Calculated properties

formula & symmetry & theory & nearest-neighbour Ni–P distance [angstrom] & nearest-neighbour Y–P distance [angstrom] \\
\hline
Ni$_{2}$YP$_{2}$ & I4/mmm, tetragonal & DFT (r2SCAN) & 2.26 & 2.97 \\